| formula | symmetry | functional | net magnetic moment μ [μ_B/atom] |
|---|---|---|---|
| LiC₆Br | P6̄, #174 | r2SCAN+rVV10 | 0.0 |